| Compound | Symmetry | Functional | Result |
|---|---|---|---|
| Mg2Zn2SeTe3 | Fmm2 | HSE06@PBE | calculated lowest direct bandgap 2.295 eV |
| ordered Ta0.5Nb0.5N | P3m1, trigonal | PET-MAD-S 1.6 (machine-learned potential) | ΔEf -0.9 eV per atom |